First-principles data

| Formula | Case | Functional | Remark | Result |
|---|---|---|---|---|
| orthorhombic ScGe2 (021)/tetragonal Bi2O2Se (103) interface | - | r2SCAN+rVV10 | this method failed a lab check: work of separation | work of separation 1.29 J/m² |
| Bi in place of Ge or Si at the interface of Ge on Si0.25Ge0.75(001) | 0.79×10¹⁴ per cm² | r2SCAN | the alloy is an ordered stand-in | segregation energy (from the interior of Si0.25Ge0.75) -0.02 eV; segregation energy (from the interior of Ge) 0.01 eV |
| Ti (0001) coating on α-silicon nitride-type Si3N4 (0001) | - | r2SCAN+rVV10 with HSE06 band edges | - | electron barrier 2.82 eV |
| Sn0.0625Si0.9375/Ge0.1875Si0.8125 heterojunction on a (001) Si substrate | - | HSE06 + SOC | - | electron barrier from the first layer into the second 0.076 eV; hole barrier from the first layer into the second 0.059 eV; theoretical first layer's gap 0.846 eV; theoretical second layer's gap 0.980 eV |
| Mo (110) coating on Ta3N5 (011) | - | r2SCAN+rVV10 with HSE06 band edges | - | electron barrier 0.31 eV |
| aluminum replacing silicon at the interface between type-A NiSi2(111) and Si(111) | 2D concentration of 1.95×10¹⁴ atoms per cm² | HSE06 | an idealized interface; the same calculation in r2SCAN failed its lab check | electron barrier 0.84 eV; hole barrier 0.31 eV |
| C impurity on the As site at the Ag(110)/GaAs(110) interface | 2D concentration of 0.73×10¹⁴ atoms per cm² | r2SCAN | the reference site may not be converged; an idealized interface; this method failed its lab check on Si and Ge | segregation energy (from the interior of GaAs) -0.36 eV |
| cubic CoSi2 (111)/cubic HfC (100) interface | - | r2SCAN+rVV10 | - | work of separation 2.63 J/m²; shortest distance across 1.91 Å; contact potential 1.01 eV |
| RhSn deposited on ZnS (110) | - | r2SCAN with HSE06 band edges | this method failed its lab check | electron barrier 1.73 eV; hole barrier 1.63 eV |
| Im-3m Cr(100) on I4/mcm KN3(001) | - | r2SCAN+rVV10 | this method failed a lab check: work of separation | work of separation 2.24 J/m² |
| tetragonal AlInAs2 (112) [zincblende (110)] grown on cubic CdSe (110), coincidence cell 2 | - | r2SCAN+rVV10 with dielectric-dependent hybrid r2SCAN band edges | not checked against measurements | valence offset (film less substrate) 0.77 eV; conduction offset (film less substrate) 0.60 eV |
| hexagonal CaAgP (0001)/hexagonal InN (0001)A interface | - | r2SCAN+rVV10 | - | work of separation 2.09 J/m²; shortest distance across 2.32 Å; interface dipole -0.80 eV |
| I4/mcm Ta2B(001) on Pm-3m SrZrO3(100) | - | r2SCAN+rVV10 | - | shortest distance across 2.12 Å; interface dipole 2.50 eV |
| hexagonal Ti (10-10)/cubic GeTe (100) interface | - | r2SCAN+rVV10 | - | shortest distance across 2.46 Å; interface dipole -0.50 eV |
| TiB deposited on CdSe (0001) | - | r2SCAN with HSE06 band edges | this method failed its lab check | electron barrier -0.51 eV; hole barrier 1.92 eV |
| RhSn deposited on O-terminated diamond (001) | - | r2SCAN with HSE06 band edges | this method failed its lab check | electron barrier 3.33 eV; hole barrier 1.97 eV |
| cubic PbS (100)/orthorhombic Rb2S5 (001) interface | - | r2SCAN+rVV10 | - | work of separation 0.34 J/m²; shortest distance across 3.24 Å; interface dipole 0.41 eV |
| NiSi deposited on AlGaN2 (000-1) | - | r2SCAN with HSE06 band edges | this method failed its lab check | electron barrier 1.19 eV; hole barrier 2.99 eV |
| NiAl on CdTe(001) | - | r2SCAN with HSE06 band edges | this method failed a lab check: a barrier's change between two contacts on one III–V crystal; this method failed a lab check: a barrier's change between two nitrides or other such compounds on Si or Ge | electron barrier 0.32 eV; hole barrier 0.92 eV |
| cubic Cu (111)/cubic CeO2 (111) interface | - | r2SCAN+rVV10 | this method failed a lab check: work of separation | work of separation 1.26 J/m² |
| tetragonal Sr4As2O (001)/tetragonal Ga2AsP (001) [zincblende (100)] interface | - | r2SCAN+rVV10 | - | work of separation 1.08 J/m²; shortest distance across 2.42 Å; interface dipole -1.65 eV |
| a-Zr0.9Ti0.1O2/Ge7Sn heterojunction | - | r2SCAN | a learned potential made the glass; this method failed its lab check | insulator density 5.157 g/cm³; insulator's optical permittivity 4.598 |
| YGe on BeTe(001) | - | r2SCAN with HSE06 band edges | this method failed its lab check | electron barrier 1.33 eV; hole barrier 1.08 eV |
| ZrZn2 deposited on α-Ga2O3 (0001) | - | r2SCAN | - | interface energy -3.39 J/m² |